DFT results

HSE06 run on monoclinic ZrO2 [P21/c], Nb on Zr's site next to Sr on Zr's site, charge 0, spin 1/2, about C1 symmetry, nucleus: Sr with 7 O at 2.34 to 2.47 Å, part of the defect, 2.38 Å from the atom with the most spin (remark: this charge is never the stable one; the sign means little, as η is near 1) finished: C_Q(⁸⁷Sr) = -64.1 MHz, η = 0.94
PBEsol on HSE06 geometries run on tetragonal SrTiO3 [I4/mcm], Al on Ti's site next to a vacancy of O, charge +2, spin 1/2, on the O site with 4 Sr and 2 Ti at a mean 2.49 Å, about C1 symmetry, nucleus: Sr with 11 O at 2.64 to 2.80 Å, 2.67 Å from the atom with the most spin (remark: some of the distortion may be the host's own) finished: C_Q(⁸⁷Sr) = -23.4 MHz, N↑ − N↓ in the atom's Voronoi cell = -0.003 electrons